Within harmonic transition-state theory on rev-vdW-DF2, the TiSi2(131) surface step SiClF3(ad) → SiClF2(ad) + F(ad) (Strukturbericht C54, Si/Ti-terminated, cell edges a < b < c) (remark: this method missed its lab check on barriers; DFT didn't follow the whole path) is found to have a log10 of the forward rate coefficient in s⁻¹ at 200 °C of 9.8, a log10 of the forward rate coefficient in s⁻¹ at 300 °C of 10.3, a log10 of the forward rate coefficient in s⁻¹ at 400 °C of 10.6, a log10 of the site-normalized backward rate constant in s⁻¹ at unit coverages, 300 °C of -5.8 and a log₁₀ of the surface reaction probability per collision from the gas phase at 300 °C of -1.0.

Within ωB97X-D3(BJ), the reactant complex of the gas-phase ligand exchange Cu(Me-amd) + SiH2Cl2 → CuCl + SiH2ClN(C(CH3)(NCH3))(CH3) (singlet; Me-amd: N,N'-dimethylacetamidinate) is found to have a r(Cu–N) of the scissile bond of 1.97 Å, a Mayer bond index of the Cu-N bond that the reaction cleaves of 1.04, a r(Si–Cl) of the scissile bond of 2.04 Å, a Mayer bond index of the Si-Cl bond that the reaction cleaves of 1.18, a separation of the copper and chlorine atoms between which the reaction forms a bond of 3.25 Å and a Mayer bond index of the Cu-Cl bond that the reaction creates of 0.03.

the wet-etch step in which aqueous OH⁻ breaks the SiF-Si bond at a Si(111)-like corner of the H-capped Si10 cage (3 additional explicit water molecules, 1 M etchant, associative mechanism) was studied in r²SCAN-D4/SMD//B3LYP-D4 (remark: this method missed its lab check; the change with temperature is unreliable), where its log10 of the per-bond transition state theory rate in s⁻¹ at 80 °C in 1 M etchant equals 4.5.

Within r²SCAN+rVV10//rev-vdW-DF2, the reaction Ni(iPr-dad)* → Ni(CH3CH(CH3)NCHCHNC(CH3)CH3)* + H* on Ni/Si-terminated NiSi(111) (iPr-dad: 1,4-diisopropyl-1,4-diazabutadiene) (remark: the same calculation in rev-vdW-DF2 missed its lab check; the barrier may be far too high, as the path may not begin at the reactant's lowest pose) is found to have an E_a from the adsorbed reactant of 1.02 eV.

The removal of one surface atom as IrF(g) on initially bare Ir(111), after adsorbing 7.9 F per nm² (0.76 nm² cell) was studied in RPBE//r²SCAN+rVV10 (remark: not checked against measurements; an upper bound), where its E_removal (easiest site found, any ligands from the surface) equals 6.01 eV.

Within r²SCAN on r²SCAN+rVV10 geometries, a C atom (in a molecule with no bond to the surface; bonded to 2 H, N and C; one of 3 alike) of intact adsorbed NEt3 on SiO2(101) (α-cristobalite, single SiOH: 4.9 nm⁻²) (θ = 0.61 nm⁻²) is found to have a Bader atomic charge q(C) in the electronic ground state of 0.37 e, a Bader charge on C in the core-hole state, including the charge of the hole of -0.77 e, a gain in QTAIM electron population of the adsorbate due to the core hole (exaggerates the charge transfer) of 0.06 and a spread of initial-state C 1s binding-energy shifts over like sites (maximum minus minimum) of 0.18 eV.

the perovskite polymorph of CaZrO3 (Pnma, stress-free, axes a_pc ≤ b_pc ≤ c_pc) was studied in DFT-PBEsol (remark: the same calculation in r2SCAN+rVV10 missed its lab check), where its soft-mode frequency along the a axis equals 87 cm-1, its soft TO mode frequency for E ∥ b equals 174 cm-1, its soft-mode wavenumber along c equals 174 cm-1, its fraction of the a-axis ionic permittivity due to the soft mode equals 0.61, its soft-mode share of the b-axis lattice permittivity equals 0.17 and its soft-mode fraction of the ionic dielectric constant along c equals 0.17.

polar orthorhombic (Pca21) ZrO2 with Mg on 3.12% of the cation sites and compensating vacancies on 1.56% of the O sites ((111) film at +1% biaxial strain, one quasi-random Zr31MgO63 cell, uniform polarization reversal through the tetragonal structure) was studied in r²SCAN+rVV10, where its V‡ per cation site equals 34.12 Å3 and its calculated band gap (at the transition state) equals 4.37 eV.

Within DFT-r2SCAN, an O atom (bonded to 1 In, 1 Ga and 1 Zn; 3.92 Å from the defect) at interstitial H (charge -1; as a hydroxyl; nearest metals In at 2.6 Å, In at 2.7 Å, In at 3.0 Å, In at 3.0 Å and In at 3.1 Å) in amorphous indium gallium zinc oxide with an atomic ratio of In:Ga:Zn = 3:1:2 (remark: not checked against measurements; a learned potential made the glass; the structure isn't a minimum in HSE06; it may ionize in a larger cell; metals trap two of the electrons, and in HSE06 such forms are almost never as stable as charge +1; includes a lasting rearrangement of the glass; without the cell's charged background, about 0.2 eV higher per unit of positive charge; with the core hole its sign may differ) is found to have an initial-state O 1s core-level binding energy shift relative to the O average in the defect-free film of -0.16 eV and an O 1s BE shift (initial state only, same atom, defective minus pristine) of -0.24 eV.

Within detailed balance with unit sticking on r²SCAN+rVV10//rev-vdW-DF2, Al(CH3)I2 adsorbed on Al/Sc-terminated Al3Sc(111) (remark: the same calculation in rev-vdW-DF2 missed its lab check on binding energies) is found to have a common logarithm of the desorption rate coefficient k_des in s⁻¹ at 200 °C of -6.0, a common logarithm of the desorption rate coefficient k_des in s⁻¹ at 300 °C of -2.0 and a common logarithm of the desorption rate coefficient k_des in s⁻¹ at 400 °C of 0.8.

Within PBEsol (partly with r²SCAN force constants) + T-matrix and Boltzmann transport, Mo on Al's site in alpha-Al2O3 (R-3c) (neutral, 3 unpaired electrons, 1e20 defects/cm³, 300 K, relaxation-time approximation) (remark: the same calculation in r2SCAN missed its lab check; leaves out scattering by the defect's spin or reorientation) is found to have a frequency below which phonons contribute 50% of κ_L of 4.0 THz and a cutoff phonon mean free path for 50% accumulation of κ_lat of 41 nm.

A Hf atom (bonded to 4 I, and to 4 Cu of the surface) of intact adsorbed HfI4 on clean Cu(111) surface (θ = 1.14 nm⁻²) was studied in r²SCAN ΔSCF on r²SCAN+rVV10 geometries (remark: its lab check passed, but had no case like this; its calibration, in a metal, may not carry over; less sure for a transition metal in a compound), where its Hf 4f7/2 core-level binding energy relative to E_F (calibrated against one experimental peak) equals 15.83 eV.

amorphous HfO2 with 6.7 OH per nm², after adsorbing 3.3 HF per nm² (1.20 nm² cell) was studied in r²SCAN+rVV10 (remark: a rebuilt layer, which a real surface needn't reach; from a provisional projection; one patch of a glass that a learned potential made), where its mean F-Hf ICOHP for added fluorine bonded to 1 Hf equals -5.81 eV and its mean ICOBI per F–Hf bond, added F with 1 Hf neighbors equals 0.63.

a pair of neutral Be and Cs atoms in vacuum (lowest-energy state found, with respect to the isolated atoms) was studied in scalar-relativistic r²SCAN (remark: not checked against measurements), where its E_int at R = 0.125 Å equals 9999.4 eV, its E_int at R = 0.15 Å equals 7306.3 eV, its E_int at R = 0.2 Å equals 4292.3 eV, its E_int at R = 0.25 Å equals 2694.0 eV, its E_int at R = 0.3 Å equals 1783.2 eV and its E_int at R = 0.35 Å equals 1243.0 eV.

tetragonal Al3Zr (top surface (001), transport along [100], monocrystalline, completely diffuse boundary scattering, D0_23 ordering) was studied in r²SCAN + a Boltzmann size-effect model (remark: not checked against measurements; its bulk resistivity comes from a calculation that missed its lab check), where its 295 K resistivity of a square nanowire, 5 nm × 5 nm cross-section equals 40.0 μΩ-cm, its 295 K resistivity of a square nanowire, 10 nm × 10 nm cross-section equals 24.1 μΩ-cm and its 295 K resistivity of a square nanowire, 20 nm × 20 nm cross-section equals 16.0 μΩ-cm.

Within r²SCAN+rVV10, the reaction GeCl4(g) → GeCl3* + Cl* (dissociative adsorption) at two top atoms that surface each other across a trough (bare Si and bare Si) on otherwise H-covered Si(110) (1.25 nm² cell) is found to have a ZPE(TS) − ZPE(adsorbed state) of -0.02 eV, a zero-point vibrational contribution to the energy of the activated complex, relative to the separated reactants of -0.01 eV, a change in the pre-reaction adsorption energy on including ZPE of 0.01 eV and a zero-point correction to ΔE_rxn, from the separated reactants to the product of 0.04 eV.

Within LAK + Boltzmann transport with a constant relaxation time, beta-W-type Nb3In (relaxed using the r2SCAN functional) (remark: the same calculation in r2SCAN missed its lab check on Hall coefficients for a constant mean free path; the lattice has imaginary phonons at 295 K in one or more functionals; the mean Hall coefficient's sign depends on the scattering that is assumed) is found to have a 295 K ordinary Hall coeff. (low field, − for electrons, + for holes) of 0.992 ×10⁻¹⁰ m³/C.

the gas-phase ligand exchange VOCl3 + AlH3 → VH(O)Cl2 + AlH2Cl was studied in r²SCAN-D4//ωB97X-D3(BJ) (remark: not checked against measurements; the saddle lies below the separated products), where its H(TS) − H(separated reactants) at 298 K on the singlet (S = 0) surface equals -54.5 kJ mol⁻¹.

The reaction Zr(OCH3)* + F* + Si(CH3)3(OCH3)(g) → Zr(OCH3)2* + SiF(CH3)3(g) at a top Zr atom (originally bonded to already come out onto the surface, 6.4 Å from its site, and has 6 F) on fluorinated monoclinic ZrO2(-111), with 18.0 F per nm² (in a rebuilt form of the surface, 1.33 nm² cell) was studied in r²SCAN+rVV10 (remark: not checked against measurements; includes a rearrangement of the surface; the surface has many rebuilt forms, and lower ones may exist; the surface is metastable, as it has a lower form), where its ΔE_rxn for the ligand-uptake step equals -0.57 eV.

oxygen vacancy in amorphous In–Ga–Zn–O (In:Ga:Zn = 3:1:1) (E_F = E_CBM, μ = ½E(O2)) was studied in DFT-r2SCAN (remark: a learned potential made the glass; not checked against measurements), where its standard deviation across samples of the minimum formation energy plus long-range diffusion barrier, charge +2 equals 0.22 eV.

one adsorbed Cl atom on an Pt(111) substrate was studied in RPBE (remark: not checked against measurements), where its adsorption energy referenced to the isolated gas-phase atom (negative if bound) equals -2.301 eV.

A Hf atom (bonded to 5 O at 1.96 to 2.12 Å; 2.9 Å from the defect's centre; 2.2 Å into the amorphous HfO2 from the interface) at an O vacancy with added H (charge +3; 0.2 Å into the amorphous InGaZnO4 from the interface) in a stack of a-HfO2-coated a-InGaZnO4 was studied in HSE06 ΔSCF (remark: atoms' shifts narrowly missed their lab check; one small model of the interface; includes a wider rearrangement of the stack; atoms move off their sites; the passivant doesn't stay bonded at the defect; the frozen core made Hf's shifts 21% too large in test molecules), where its ΔE_B(Hf 4f) referenced to the average line position inside the a-HfO2 layer without the defect equals 0.21 eV.

Within r²SCAN+rVV10 with HSE06 band edges, a W interstitial defect (W_i) in monoclinic As2Se3 (No. 14) (growth conditions chosen to minimise the dopant's formation energy, W chemical potential -1.38 eV referenced to the element) (remark: a lower state may be missing; the defect may not keep this charge in a larger cell; an unsure finite-size correction; not checked against measurements) is found to have a ΔE_f(q = +5) with the Fermi energy at the VBM of 2.16 eV and a ΔE_f(q = +4) with the Fermi energy at the VBM of 1.65 eV.

interstitial O atom in a symmetric Mo(110)/amorphous Al2O3/Mo(110) structure (interface #1, 2.1 Å from the electrode's outermost atomic layer, 8.9×10¹³/cm²) was studied in DFT-r2SCAN (remark: one site in one model; not checked against measurements), where its formation energy at the Fermi energy of the electrode, using the O2 molecule as the chemical potential reference equals -4.52 eV.